First-principles data

Compound, Space group, System, Functional, Remark, Result
"layered hexagonal ZnO with Ce donors on 2.08% of the cation sublattice and compensating metal-site vacancies on 2.08% of it, flat layers imposed", -, "zero external stress, random alloy modelled by one Zn46CeO48 SQS", LDA, not checked against measurements, cell length a 3.369 angstrom; lattice parameter c 4.434 angstrom
amorphous In-Ga-Zn-O (In:Ga:Zn = 2:3:1), -, "O atom (of a hydroxyl; neighbours In at 2.18 Å (which has 6 O), In at 2.35 Å (6 O), In at 2.36 Å (6 O); H at 0.974 Å; 0.97 Å from the defect) at interstitial H (charge +1; as a hydroxyl; nearest metals In at 2.7 Å, In at 2.8 Å, In at 2.9 Å, In at 2.9 Å and In at 3.0 Å), 1 eV smearing, energy calibration from the experimental ZnO peak position", LAK with a full core hole on r2SCAN geometries, such values missed their lab check; a learned potential made the glass, "O K-edge absorption onset at a cross section of 0.25 Mb 533.55 eV; normalized first moment of the O K-edge XAS spectrum over 528–548 eV 538.92 eV; energy position of peak 1 of 4 in the O K-edge X-ray absorption near-edge structure 536.4 eV; O K-edge XAS peak position (peak 2 of 4) 538.9 eV; E_peak (O K-edge absorption, peak 3 of 4) 542.0 eV; O K-edge XAS peak position (4th of 4 peaks) 543.9 eV"
(111) surface of silicon with every outermost atom terminated by a single hydrogen atom, -, "etch step (*Si)SiBr3 + HBr(g) → *SiH + SiBr4(g) (HBr breaking the last Si-Si back bond; once the site has reacted with 2 HBr), simulation box with 1.15 nm² in-plane area", transition-state theory on r2SCAN+rVV10, this method missed its lab check on barriers, "log10 reaction rate (s⁻¹ per free site, from gas, 1 Torr, 25 °C) -15.1; log10 reaction rate (s⁻¹ per free site, from gas, 1 Torr, 250 °C) -7.2; log10 reaction rate (s⁻¹ per free site, from gas, 1 Torr, 600 °C) -2.8; log₁₀[k(25 °C)/s⁻¹] for reaction from the adsorbed complex -8.7; log₁₀[k(250 °C)/s⁻¹] for reaction from the adsorbed complex 0.4"
the aqueous equilibrium [Au(C2H4O2)(OH)(H2O)2]²⁺ + C2H3O2⁻ ⇌ [Au(C2H3O2)2(H2O)2]⁺ + H2O, -, "ligand, in any protonation state: acetate", DLPNO-CCSD(T)/CBS//B3LYP-D4 plus ωB97M-V/SMD solvation with no outer waters, the same calculation in ωB97M-V/SMD missed its lab check; the method's mean absolute error on like measurements is 9.5 log units, log10 of the association constant at 25 °C 20.1
hexagonal Zr4Al3, "P6/mmm, hexagonal", "Al randomly substituted for Zr, 6.2 defects per 100 lattice sites, i.e. 11% of the Zr sublattice", PBEsol, -, shortest Al–Al distance 2.61 angstrom; closest Al···Zr contact 2.59 angstrom; shortest Zr–Zr distance 2.52 angstrom
bilayer of CdI2-prototype ZnI2 with antiparallel layers sliding from the AbC AcB to the AbC BaC stacking, -, "stacking written from the bottom layer up, anion sites capitalized", r2SCAN+rVV10, not checked against measurements, "Δ(V_vac,top − V_vac,bottom) -7.6 mV; switchable 2D sheet polarization (half the size of the change in dipole per area normal to the plane) 0.033 pC/m; interlayer BE 12.69 meV Å⁻²; monolayer 2D elastic constant C11 36.1 N/m; monolayer 2D elastic constant C12 16.0 N/m"
interstitial Ni in amorphous MgSiO3, -, "q = +1 e, Fermi level in mid-gap, arithmetic mean over the global-minimum sites of the cells", HSE06 on r2SCAN geometries, not checked against measurements; a learned potential made the glass; the glass settled further in some cells, insertion energy relative to an isolated Ni atom -3.10 eV
one O atom on defective freestanding ML 1H-MoS2 (single S vacancy in the top plane), -, -, transition-state theory on r2SCAN+rVV10, "not checked against measurements; bonds of the sheet break open; the guest pulls one of the sheet's atoms from its place; assumes that the spin changes freely; rough, by a factor of ten or more; no tunnelling", "lg k (s⁻¹) for through-sheet crossing from the site reached on landing from above, 25 °C -94.8; log10 of the prefactor for crossing the barrier through the sheet in s⁻¹ (from where it lands from above, 25 °C) 13.0; lg k (s⁻¹) for through-sheet crossing from the site reached on landing from above, 400 °C -34.8; log10 of the prefactor for crossing the barrier through the sheet in s⁻¹ (from where it lands from above, 400 °C) 13.0"
cubic BN (boron nitride), "F-43m, cubic", "nitrogen-site chlorine, charge q = 0, n_def = 1×10²⁰ cm⁻³", r2SCAN + T-matrix and Boltzmann transport, this method missed its lab check, lattice thermal conductivity at 300 K with a boundary scattering length of 20 nm 49.2 W m⁻¹ K⁻¹; lattice thermal conductivity at 300 K with a boundary scattering length of 100 nm 107 W m⁻¹ K⁻¹; lattice thermal conductivity at 300 K with a boundary scattering length of 1000 nm 198 W m⁻¹ K⁻¹
diffusion of the pair of substitutional C and a vacancy on Si sites along the (211) twin boundary in C11b WSi2, -, -, PBEsol, not checked against measurements, migration energy along [1-20] 1.63 eV; migration energy along [21-5] 1.63 eV; excess migration barrier over bulk for the easiest direction -0.29 eV
substitutional W on the Hf site adjacent to a S vacancy in freestanding single-layer 1T-HfS2, -, -, r2SCAN+rVV10, a further charge may be stable, charge state with the lowest formation energy at midgap E_F 1 e
clean rutile TiO2(110), -, "ordered monolayer of the phosphonic acid C11H25O4P (R-PO(OH)2 → RPO3H* + H*, R = 11-hydroxyundecyl, H* on a surface anion), 2-molecule cell, 3.49 molecules/nm²", rev-vdW-DF2, "not checked against measurements; sensitive to the slab's thickness; protons moved, so the layer isn't quite the equation's product", "average reaction energy per adsorbate (uncoated surface and gas as reference, negative = favourable) -3.35 eV; reaction energy per unit area relative to the uncoated surface and gas-phase molecules (negative = favorable) -11.7 eV/nm²"
the reaction Ni(tmeda)Cl2* → Ni(CH3N(CH2)CH2CH2N(CH3)CH3)Cl2* + H* on Al/Ni-terminated NiAl(110) precovered with 3.0 CH3CH(CH2)CH3 per nm², -, "1.64 nm² cell, tmeda: tetramethylethylenediamine", optB88-vdW//rev-vdW-DF2, "the same calculation in rev-vdW-DF2 missed its lab check on clean surfaces' barriers; the barrier may be far too high, as the path may not begin at the reactant's lowest pose; the barrier may be too low, as DFT didn't follow the whole path", "activation barrier relative to the adsorbed reactant 1.96 eV; TS energy vs. gas-phase reactant 0.36 eV; TS energy shift, covered minus clean surface, gas-referenced 0.69 eV"
Si_S defect in a free-standing 1T-ZrS2 monolayer, -, -, r2SCAN+rVV10, "a shallow level, mostly set by the cell's size; depends on the cell's size; such values missed their lab check", ε(2+/+) − E_v 1.04 eV; E_c − ε(2+/+) 0.50 eV; vacuum-referenced (+2/+1) charge transition level -5.76 eV
the reaction Ru(dmbd)(CO)3* → Ru(CO)3* + dmbd* on Ru(10-15) precovered with 1.2 dmbd per nm², -, "1.69 nm² cell, dmbd: 2,3-dimethylbutadiene", optB88-vdW//rev-vdW-DF2, the same calculation in rev-vdW-DF2 missed its lab check on clean surfaces' barriers; the clean surface was searched harder than the layer, "TS energy shift, covered minus clean surface, gas-referenced 0.33 eV"
an O vacancy near the interface of amorphous ZrO2 on amorphous SiO2, -, "2.7 Å into the amorphous SiO2 from interface 2, at a site bonded to 2 Si", HSE06, one site in one model; a metastable level; not converged with the cell's size; this method missed its lab check; includes rebonding, "ε_vert(+1→+2) − E_VBM(a-ZrO2) 0.77 eV; E(q = +2, geometry of q = +1) − E(q = +2, relaxed geometry) 2.80 eV; mass-weighted atomic displacement on charge capture or emission, ΔQ (+2/+1) 12.1 amu^½ Å"